DFT results

r²SCAN gives Er on In's site in InAl3P4 [P-43m] (an ordered alloy) a shortest Er–P bond length, q = 0 of 2.63 Å and a displacement of Er from the lattice site in charge state 0 of 0.02 Å.